Simulation summary

r²SCAN+rVV10 gives the reaction C2H5S* + H2 → EtSH + H* at a full inhibitor layer of ethanethiol (bound by EtSH → C2H5S* + ½ H2; 6.3 per nm²) on bare (0001) face of ruthenium (simulation cell cross-section 1.57 nm²) (remark: this method missed its lab check on layers' densities and losses) a ΔE, separated reactants → adsorbed products of 0.17 eV, a ΔE_rxn (separated reactants → separated products) of 0.92 eV and a product desorption energy of 0.75 eV.
ωB97M-V//r²SCAN+rVV10 predicts that the reaction O-SiH(NMe2)2* → O-SiH2(NMe2)* + MeN=CH2 (β-hydride elimination; following O-H* + SiH(NMe2)3 → O-SiH(NMe2)2* + HNMe2; the grafted Si is bonded to one O of the surface) on α-cristobalite SiO2(101) surface with a single-silanol density of 4.9 nm⁻² (periodic surface cell, 1.63 nm²) (remark: not checked against measurements) has an energy of reaction to the separated products of 2.25 eV, a best-site reaction energy, products separated of 2.08 eV, a ΔE(ads. products), pre-desorption reaction energy of 1.63 eV and an E_des of the gaseous product of 0.61 eV.
RPBE//rev-vdW-DF2 gives the reaction COOH* → CO* + OH* on Ni-terminated δ-Ni2Si(100) (axes b < a < c) (remark: not checked against measurements) a reaction energy with each species adsorbed separately of -1.03 eV.
optB88-vdW//rev-vdW-DF2 gives the bond-breaking step that turns adsorbed CH2CHCCH into adsorbed CH2CHCC plus hydrogen adatom on Al/Rh-terminated RhAl(110) (remark: not checked against measurements) a reaction energy with each species adsorbed separately of 0.33 eV.
r²SCAN+rVV10//rev-vdW-DF2 predicts that Al–ligand bond scission in Al(N(CH3)2)F* yielding AlF* and N(CH3)2* on the Al/Ni-terminated (110) surface of NiAl (remark: this method puts whole depositions too far uphill) has a reaction energy with each species adsorbed separately of 0.94 eV.
optB88-vdW//r²SCAN+rVV10 predicts that the reaction OH* + MeSO3H → O3SMe* + H2O (MeSO3H = methanesulfonic acid) on amorphous HfO2 with 6.7 OH per nm² (1.19 nm² cell) (remark: not checked against measurements; one patch of a glass that a learned potential made; other bonds change too) has a ΔE_rxn (separated reactants → separated products) of -0.10 eV and a product desorption energy of 1.88 eV.
rev-vdW-DF2 gives the reaction Pt(CH3)(Cp)* → Pt(Cp)* + CH3* on Si-terminated PtSi(011) (axes b < a < c) (remark: this method puts whole depositions too far uphill; the surface itself rearranges) a reaction energy with each species adsorbed separately of -1.23 eV.
RPBE//rev-vdW-DF2 gives the elementary step H2* → 2H* on Ir(111) with a Zn precoverage of 15.5 × 10¹⁴ atoms/cm² (cell cross-section 1.03 nm^2) (remark: not checked against measurements) a reaction energy with each species adsorbed separately of 1.08 eV.
rev-vdW-DF2 predicts that CH3CH2OH* + Br* → CH3CH2O* + HBr* on Mo(110) (remark: not checked against measurements) has a reaction energy with each species adsorbed separately of 0.95 eV.
r²SCAN+rVV10//rev-vdW-DF2 predicts that surface decomposition of AlClI2* to AlI2* + Cl* on the Al termination of Al3Ti(110) (remark: this method puts whole depositions too far uphill) has a reaction energy with each species adsorbed separately of 0.11 eV.
optB88-vdW//r²SCAN+rVV10 gives the reaction [C5HF6O2]* + Ru(tmm)(CO)3 → [C5HF6O2]Ru(tmm)(CO)2* + CO (Ru(tmm)(CO)3 = tricarbonyl(trimethylenemethane)ruthenium) at a full inhibitor layer of hexafluoroacetylacetone (enol) (bound by Hhfac → C5HO2F6* + ½ H2; 2.7 per nm²) on bare (111) face of copper (simulation cell cross-section 1.48 nm²) (remark: not checked against measurements) a ΔE, separated reactants → adsorbed products of 1.32 eV.
optB88-vdW//rev-vdW-DF2 gives cleavage of COH* into OH* and adsorbed carbon on θ-CuAl2(001) terminated by Al (remark: not checked against measurements) a reaction energy with each species adsorbed separately of -1.66 eV.
rev-vdW-DF2//r²SCAN+rVV10 predicts that the reaction Mo(CO)6 → Mo(CO)5* + CO* at a full inhibitor layer of 2,2,6,6-tetramethyl-3,5-heptanedione (enol) (bound by Hthd → C11H19O2* + ½ H2; 1.3 per nm²) on bare (110) face of tungsten (simulation cell cross-section 1.48 nm²) (remark: not checked against measurements) has a ΔE, separated reactants → adsorbed products of -3.11 eV.
r²SCAN+rVV10//rev-vdW-DF2 gives the reaction step ScBr3* + Al(CH3CH(CH2)CH3)3* → ScBr2* + Al(CH3CH(CH2)CH3)3Br* on Al3Sc(111) with both Al and Sc in the terminating layer (remark: this method puts whole depositions too far uphill) a reaction energy with each species adsorbed separately of 1.06 eV.
optB88-vdW//rev-vdW-DF2 predicts that the reaction Ta(NH3)I2* → TaI2* + NH3* on N-terminated ε-TaN(10-11) (remark: this method puts whole depositions too far uphill) has a reaction energy with each species adsorbed separately of -0.23 eV.
HSE06-D3(BJ)//r²SCAN+rVV10 predicts that the reaction [C4H4N]* + MoCl5 → Cl* + [C4H4N]MoCl4 at a full inhibitor layer of pyrrole (bound by pyrrole + OH* → C4H4N* + H2O; 2.7 per nm²), less one molecule per cell, on amorphous Al2O3 film surface with an areal OH density of 7.2/nm² (simulation cell cross-section 1.11 nm²) (remark: not checked against measurements; one patch of a glass that a learned potential made; the slab has a lower form) has a ΔE_rxn (separated reactants → separated products) of -0.22 eV.